Within GGA-PBEsol, the (110) surface of Fe3Ni (space group Fm-3m) (6.0 Å film) is found to have a surface energy of 2.50 J/m².